Within DFT-PBEsol, NaNdSe$_{2}$ (R-3m) is found to have a formation enthalpy of -1.63 eV per atom. Within DFT-PBEsol, Ga$_{2}$Ge$_{2}$LaY (P-3m1) (remark: doubtful: the cell's symmetry or starting geometry may have kept it from a lower structure) is found to have a formation enthalpy of -0.73 eV per atom. In the lab, Rb2SnCl6 (Fm-3m) shows a formation enthalpy of -1529 kJ/mol (single crystal, 298 K). Rb$_{2}$SnCl$_{6}$ (rubidium hexachlorostannate(IV)) (P-3m1) was studied in PET-MAD-S 1.6 (machine-learned potential), where its formation enthalpy equals -1.74 eV per atom. Co$_{3}$Mn (R-3m) was studied in DFT-HSE06, where its formation enthalpy equals -0.17 eV per atom.